## monoclinic ZrO2 in P21/c, Mg on Zr's site, charge -1, spin 1/2, about C1 symmetry, nucleus: Zr with 7 O at 2.03 to 2.25 Å, 2.2 Å from the atom with the most spin
HSE06 results
remark: this charge is never the stable one
quadrupole coupling eQVzz/h of ⁹¹Zr: 16.4 MHz
field-gradient asymmetry η: 0.66
net spin on the atom (in its Voronoi cell): -0.012 electrons
net s spin on the atom (in its PAW sphere): -0.002 electrons
net p spin on the atom (in its PAW sphere): -0.001 electrons
net d spin on the atom (in its PAW sphere): -0.010 electrons